| Formula | System | Functional | Remark | Result |
|---|---|---|---|---|
| amorphous In-Ga-O with In:Ga = 1:1 | metal atom (of those within 4 Å) whose 1s level changes most at an O vacancy (charge +2) | LAK ΔSCF on r²SCAN geometries | not checked against measurements; a learned potential made the glass; some sites aren't minima in HSE06; some sites include a lasting rearrangement of the glass | 1σ spread of the In 3d core-level binding-energy shift over 27 sites where that atom is In 0.37 eV |
| (110) surface of silicon with every outermost atom terminated by a single fluorine atom | etch step (*Si)(*SiF)SiF2 + H2O(g) → (*Si)SiF2(OH) + *SiHF (H2O breaking the Si-Si chain bond; once the site has reacted with 1 F2), cell area 1.25 nm² | r²SCAN+rVV10 | - | length of the new silicon–oxygen bond in the reaction product 1.61 angstrom; length of the new silicon–hydrogen bond in the reaction product 1.46 angstrom |
| amorphous In-Ga-Zn oxide (In:Ga:Zn = 1:4:1) | In atom (bonded to 6 O; 2.52 Å from the defect) at interstitial H (charge +1; as a hydroxyl; nearest metals Ga at 2.3 Å, In at 2.5 Å, In at 2.5 Å, Ga at 2.6 Å and Ga at 2.8 Å) | LAK on r²SCAN geometries | such values missed their lab check, which had only other elements; a learned potential made the glass | QCC C_Q for In-115 -125 MHz |
| non-crystalline Si2N2O with functional groups at areal densities of 1.7 nm⁻² (NH2), 3.4 nm⁻² (OH) and 3.4 nm⁻² (NH) | etch step (*NH)2(*O)Si(OH) + H2O(g) + H2O(g) → (*NH)(*O)Si(OH)2 + *NH2 + H2O(g) (H2O breaking the Si-N back bond, with a second H2O as the proton's relay), site: Si, initial bonds: O 1.62 Å, O 1.66 Å, N 1.70 Å, N 1.73 Å, bond broken: 1.73 Å, cell area: 1.18 nm² | r²SCAN+rVV10 | its edge-sharing tetrahedra may be unusually reactive; one patch of a glass that a learned potential made; one site of one small amorphous model; the surface is metastable, as it has a lower form | top of the slab's occupied states relative to vacuum at the end of the step, with any evolved gas removed -5.68 eV; lowest unoccupied orbital energy ε_LUMO of the slab relative to E_vac (post-step, any volatile product removed) -1.20 eV; Δμ⊥ per cell (outward positive, post-step minus pre-step surface, any gas product gone) -0.06 e Å |